SevenNet-0 (machine-learned potential) run on cubic Ga3Li in Pm-3m, #221, Zr incorporated on the Li sublattice, 1 in every 8 substituted finished: energy of substitution = -1.06 eV
DFT-r2SCAN run on CuZn in R-3m, neutral Cu-on-Zn antisite, 32-atom cell finished: N(E) within ~0.4 eV of E_F = 0.268 states/eV per atom
DFT-PBE run on monoclinic NbO8Sc2Ta in P2, #3 finished: polycrystalline shear wave velocity = 3.445 km s⁻¹, Debye temperature from elastic constants = 503.4 K
RPBE+D3 run on wurtzite GaP in P63mc, (11-20) surface, 7.7 Å film finished: CBM depth below vacuum = 3.55 eV; vs measured: GaP (cubic, F-43m): electron affinity = 4 eV
DFT (LDA) run on orthorhombic CHfSiTi(010) slab in Pmc2_1, #26, t_film = 14.4 Å (remark: doubtful: it includes the strain energy of another functional's geometry) finished: surface energy σ = 2.40 J/m^2
MACE-MPA-0+D3(BJ) (machine-learned potential) run on Sb2AsClBr2 in Pmn21 finished: cell volume per atom = 28.7 A^3/atom
MACE-MPA-0 (machine-learned potential) run on Ga2AlInO6 in R3, neutral Al vacancy, 40-atom cell, from the pure elements finished: formation energy = 11.64 eV
DFT-PBEsol run on monoclinic Ge2Se3Sn in Cm, #8 finished: cell volume per atom = 23.4 A^3/atom
HSE03 run on In5PAs4 in R3m finished: theoretical largest energy gap near the Fermi level = 0.375 eV, theoretical E_gap (HOMO-LUMO) = 0.375 eV
MS2 run on orthorhombic gallium (Ga) in Cmce, #64, (010) facet, t_film = 11.6 Å (remark: doubtful) finished: N(E) within ~0.2 eV of E_F = 0.560 states/eV per atom
DFT (LDA) run on orthorhombic PbSe2Sn in Pmm2, #25 finished: highest phonon frequency at q = 0 for the cell used in the calculation = 142.0 cm^-1
r2SCAN+D3(BJ) run on monoclinic NbS4Se4W3 in Cm, #8, sheet, 2-layer slab finished: mean nearest-neighbour distance = 2.451 Å, thickness between the outermost atoms = 9.739 Å, mean spacing of neighbouring layers = 6.305 Å
DFT (LDA) run on hexagonal Ge2Hf3Rh3Si in P-6, #174 (remark: doubtful: it includes the strain energy of another functional's geometry) finished: mixing energy relative to HfRhGe and HfRhSi in the P-62m structure = 1.910 meV/atom
PET-OMAD-S (machine-learned potential) run on In3Al2P5 in I-4m2, (100) surface, 6.1 Å film finished: surface energy σ = 0.85 J/m^2
DFT-r2SCAN run on tetragonal chromium monoboride(110) slab in I4_1/amd, #141, t_film = 5.1 Å finished: surface energy σ = 3.06 J/m^2
DFT-PBE run on trigonal CsI2In in P-3m1, #164 finished: elastic constant C13 = 8.36 GPa, elastic constant C33 = 17.70 GPa, elastic constant C44 = 7.15 GPa, Poisson's ratio from the Hill-averaged bulk and shear moduli = 0.322, longitudinal wave velocity of the polycrystalline aggregate = 2.030 km s⁻¹, polycrystalline shear wave velocity = 1.041 km s⁻¹
DFT-r2SCAN run on monoclinic In4SSe3 in C2/m, #12, sheet, 2-layer slab finished: CBM depth below vacuum = 4.38 eV
DFT-PBE run on orthorhombic CN4Ti5 in Immm, #71 finished: cell volume per atom = 9.7 A^3/atom
PET-OMat-S (machine-learned potential) run on rhombohedral Al2As5GaIn2 in R3m, #160 finished: lowest zone-center optical phonon frequency (negative if imaginary) = 34.23 cm^-1
PBE+D3(BJ) run on monoclinic magnesium metasilicate (MgSiO3) in C2/m, #12, (001) facet, t_film = 11.1 Å finished: CBM depth below vacuum = 3.51 eV
DFT-PBEsol run on tetragonal double perovskite GaO6SbSr2(100) slab, t_film = 11.0 Å finished: E_vac − E_VBM = 6.06 eV
DFT (LDA) run on Pb4S3Se, sheet (remark: doubtful: it includes the strain energy of another functional's geometry) finished: alloy formation energy referenced to the corresponding PbSe and PbS sheets = 8.343 meV/atom
DFT (LDA) run on Hf3ZrN4 in Imm2, (100) surface, 6.2 Å film finished: vacuum work function = 4.09 eV
DFT-PBE run on orthorhombic HfO8Si2Ti in Cmmm, #65, neutral O vacancy (next to 1 Hf, 1 O and 2 Si), 24 atoms per supercell, pure elements as reference finished: formation energy = 4.52 eV